TiNb3Ga4 in Pmm2, +3% biaxial strain in the (001) plane by PET-MAD-S 1.6 (machine-learned potential) → energy relative to the unstrained cell 24.35 meV/atom, mean in-plane stress, positive in tension 7.598 GPa